Calculated properties

[vdW-DF3-opt2] CH₃Cl (Cmc2₁): cell volume per atom = 11.2 Å^3/atom
[vdW-DF-C09] CaCrF₆ (Fm-3m): theoretical energy band gap = 0.00 eV
[DFT (PBEsol)] Rb₂H₄AsPO₈ (C2) (remark: doubtful): directional harmonic mean hole mass ⟨1/mh*⟩⁻¹ = 6.401 m₀
[r2SCAN meta-GGA] La₁₂PdAuIn₄ (P-62m), -1.5% biaxial strain parallel to (0001): lattice parameter a = 8.957 Å, unit-cell edge length c = 8.236 Å, crystal density = 7.050 g/cm3, average nearest-neighbor distance ⟨dNN⟩ = 3.226 Å, distance from indium to the closest atom in its first coordination shell = 3.393 Å, d_max from In to its first coordination shell = 3.793 Å
[HSE06 hybrid DFT] Ga₆AlN₃As₄ (Imm2): theoretical minimum direct band gap = 0.419 eV
[r2SCAN meta-GGA] Al₄NPAs₂ (P3m1), at 2 GPa: cell volume per atom = 18.5 Å^3/atom
[evGW@r2SCAN] C10H8BrN3O2 (P21/m), -1% biaxial strain in the (001) plane: theoretical minimum direct band gap = 5.629 eV
[TASK] CdCoC₄N₄Se₄ (I-4): theoretical energy band gap = 1.72 eV
[MACE-MPA-0 (machine-learned potential)] Ca2RuCuO6 (R3): cell volume per atom = 11.9 Å^3/atom
[DFT (PBEsol)] MgHgCdS₃ (P3m1): min. optical phonon freq. at Γ (imag. as negative) = 19.98 cm⁻¹
[PBE0-1/3] SnGe₂SiS₈ (P-4): theoretical energy band gap = 4.77 eV
[ωB97X] CaAgSb (Pnma), +1.5% biaxial strain parallel to (001): optical absorption threshold at 10 per micron = 5.279 eV, spectral reflectance at 589 nm = 20.45 %, index of refraction n for 589 nm light = 2.651, k (589 nm) = 0.000, index of refraction n for 193 nm light = 4.305, k (193 nm) = 1.692
[r2SCAN meta-GGA] Na4Li4HfTiO8 (P-1) (remark: doubtful): effective mass of electrons = 2.28 m₀
[MACE-MPA-0 (machine-learned potential)] V₄WRu (P4/mmm): cell volume per atom = 14.0 Å^3/atom
[rMGGAC] SrPtGe (P2₁3): spectral reflectance at 589 nm = 49.38 %, index of refraction n for 589 nm light = 3.014, k (589 nm) = 2.776, index of refraction n for 193 nm light = 1.431, k (193 nm) = 1.395
[DFT (PBEsol)] NbW₄Mo₅ (P4/mmm), uniaxial strain ε = +2% along [001]: cell volume per atom = 15.8 Å^3/atom
[r2SCAN+rVV10] Ti₅Cu₆Al (Immm): theoretical energy band gap = 0.00 eV
[DFT-LDA] Co₂Pt (C2/m), AFM ↑↓↑↓: theoretical energy band gap = 0.00 eV
[r2SCAN meta-GGA] In₄BAs₃Sb₂ (Cm), +1% biaxial strain parallel to (001): E(ε) − E(0) = 1.671 meV/atom, ⟨σ∥⟩ (tension positive) = 1.015 GPa
[DFT (PBEsol)] rock-salt CoN: cell volume per atom = 7.7 Å^3/atom
[DFT (PBEsol)] Ba₂MgS₂Br₂ (I4/mmm), ε_biax = +3.6% in the (001) plane, all other strains zero: E(ε) − E(0) = 21.14 meV/atom, ⟨σ∥⟩ (tension positive) = 3.025 GPa
[r2SCAN meta-GGA] CdPbSeTe (P4/nmm), at 3 GPa: cell volume per atom = 27.9 Å^3/atom
[optB88-vdW] La₂In₂O₄I₃Br (I4mm): cell volume per atom = 24.4 Å^3/atom
[DFT (PBEsol)] Ga₅N₂P₂As (Imm2), uniaxial strain ε = -2% along [010]: E(ε) − E(0) = 3.500 meV/atom, uniaxial stress (tension positive) = -3.380 GPa